Calculated properties

F-43m boron arsenide (110) on an I-42d copper indium diselenide (110) substrate was studied in r²SCAN+rVV10, where its work of separation equals 0.929 J m-2, its shortest nearest-neighbor distance across the interface equals 2.03 Å and its interfacial dipole equals 0.342 eV.
Within r²SCAN+rVV10, Cmcm TlI(010) on Fd-3m Ge(111) is found to have a work of separation of 0.570 J m-2, a shortest nearest-neighbor distance across the interface of 2.71 Å and an interfacial dipole of -0.845 eV.
F-43m SiGe(110) on F-43m ZnS(110) was studied in r²SCAN+rVV10, where its work of separation equals 1.90 J m-2, its shortest nearest-neighbor distance across the interface equals 2.25 Å and its interfacial dipole equals 0.543 eV.
Pnma TcP3 (100) on a P6_3/mmc molybdenum ditelluride (0001) substrate was studied in r²SCAN+rVV10, where its work of separation equals 0.472 J m-2, its shortest nearest-neighbor distance across the interface equals 3.14 Å and its interfacial dipole equals 0.435 eV.
Within r²SCAN+rVV10, P2_1/c lanthanum disilicate (011) on a Fm-3m lithium bromide (110) substrate, coincidence cell 2 is found to have a work of separation of 1.02 J m-2, a shortest nearest-neighbor distance across the interface of 1.91 Å and an interfacial dipole of -3.34 eV.
Within r²SCAN+rVV10, a film of silver (001) on magnesium fluoride (110) (remark: this method failed a lab check: a work of adhesion's change between two substrates) is found to have a work of separation of 0.520 J m-2, an adhesion work (no more than twice the surface energy of the metal) of 0.517 J m-2 and a Young's contact angle of 127 deg.
Within r²SCAN+rVV10, Fm-3m platinum (111) on a Pmn2_1 Cu2CdSiS4 (010) substrate (remark: this method failed a lab check: work of separation) is found to have a work of separation of 1.45 J m-2.
P-4m2 InGaAs2 (001) [zincblende (100)] on a P-42m AgIn5Se8 (001) substrate was studied in r²SCAN+rVV10, where its work of separation equals 0.817 J m-2, its shortest nearest-neighbor distance across the interface equals 2.51 Å and its interfacial dipole equals 0.0180 eV.
R-3m RbLuS2 (10-14) on a P4mm barium titanate (210) substrate was studied in r²SCAN+rVV10, where its work of separation equals 1.54 J m-2, its shortest nearest-neighbor distance across the interface equals 2.18 Å and its interfacial dipole equals -0.106 eV.
Within r²SCAN+rVV10, R-3c aluminum fluoride (01-12) on a P2/c nickel tungstate (010) substrate is found to have a work of separation of 0.694 J m-2, a shortest nearest-neighbor distance across the interface of 2.01 Å and an interfacial dipole of 0.168 eV.
Within r²SCAN+rVV10, C2/m Pt3Si (10-1) on a Pnnm platinum dioxide (100) substrate (remark: this method failed a lab check: work of separation) is found to have a work of separation of 2.80 J m-2.
F-43m ScPtSb (110) on a Fd-3m silicon (110) substrate, coincidence cell 2 was studied in r²SCAN+rVV10, where its work of separation equals 2.12 J m-2, its shortest nearest-neighbor distance across the interface equals 2.41 Å and its interfacial dipole equals -0.923 eV.